First-principles data

r2SCAN with spin–orbit coupling run on Ag2S3 in #43, hole transport (remark: The undoped crystal's own electrons and holes change the coefficient by 10 μV/K or more up to 10¹⁸ per cm³ at 900 K, and the second set's often at heavier doping and lower temperature too. Those values hang on the gap, and on giving electrons and holes the same relaxation time. r2SCAN usually makes a gap too narrow. HSE06 gives these bands a gap of 1.71 eV) finished: max. power factor/τ (T = 300 K) = 3.5 ×10¹⁰ W/(m K² s), max. power factor/τ (T = 600 K) = 9.3 ×10¹⁰ W/(m K² s), max. power factor/τ (T = 900 K) = 16 ×10¹⁰ W/(m K² s)
r2SCAN with spin–orbit coupling run on ordered CdSe0.5S0.5 in #122, hole transport finished: thermoelectric power (TEP) at 900 K with doping of 1e+18 per cubic centimetre = 714 uV/K, thermoelectric power (TEP) at 900 K with doping of 1e+19 per cubic centimetre = 519 uV/K, thermoelectric power (TEP) at 900 K with doping of 1e+20 per cubic centimetre = 325 uV/K, thermoelectric power (TEP) at 900 K with doping of 1e+21 per cubic centimetre = 156 uV/K
r2SCAN+rVV10 and r2SCAN run on ZnIn2TeS3 in #1 (remark: signs depend on the cell's orientation) finished: piezoelectric constant e21 = -0.08 C/m², piezoelectric constant e22 = -0.07 C/m², piezoelectric constant e23 = -0.06 C/m², piezoelectric constant e24 = 0.11 C/m², piezoelectric constant e25 = 0.20 C/m², piezoelectric constant e26 = -0.02 C/m²
DFT-r2SCAN run on Zn5Se4S in R3m finished: r.m.s. amplitude of thermal vibration of Zn along the c-axis at T = 298 K = 0.111 Å, root mean square atomic displacement (Zn, ⊥ c, 298 K) = 0.111 Å, r.m.s. amplitude of thermal vibration of Se along the c-axis at T = 298 K = 0.095 Å, root mean square atomic displacement (Se, ⊥ c, 298 K) = 0.096 Å, r.m.s. amplitude of thermal vibration of S along the c-axis at T = 298 K = 0.094 Å, root mean square atomic displacement (S, ⊥ c, 298 K) = 0.093 Å
HSE06 with spin–orbit coupling run on ZrSe2 in P63mc, holes finished: thermoelectric power (TEP) at 600 K with doping of 1e+18 per cubic centimetre = 563 uV/K, thermoelectric power (TEP) at 600 K with doping of 1e+19 per cubic centimetre = 368 uV/K, thermoelectric power (TEP) at 600 K with doping of 1e+20 per cubic centimetre = 188 uV/K, thermoelectric power (TEP) at 600 K with doping of 1e+21 per cubic centimetre = 55 uV/K
DFT-HSE06 run on HfMoO4 in C2/m finished: high-frequency dielectric constant = 5.34, index of refraction (n) = 2.31, double refraction = 0.417, electronic zero-frequency reflectivity R(0) = 0.157, electronic polarizability = 10.3 Å³ per formula unit
HSE06 with spin–orbit coupling run on scandium sulfate in #167, n-type carriers (remark: The electrons are so heavy that they may hop rather than move in bands, which the calculation assumes) finished: max. power factor/τ (T = 300 K) = 4.4 ×10¹⁰ W/(m K² s), max. power factor/τ (T = 600 K) = 6.3 ×10¹⁰ W/(m K² s), max. power factor/τ (T = 900 K) = 6.9 ×10¹⁰ W/(m K² s)
HSE06 with spin–orbit coupling run on Cs2Te5 in Cmcm finished: Seebeck coefficient along a at zero doping and T = 600 K = 650 uV/K, Seebeck coefficient along a at zero doping and T = 900 K = 397 uV/K, undoped b-axis Seebeck coefficient at 600 K = -619 uV/K, undoped b-axis Seebeck coefficient at 900 K = -452 uV/K, undoped c-axis Seebeck coefficient at 600 K = 54 uV/K, undoped c-axis Seebeck coefficient at 900 K = 15 uV/K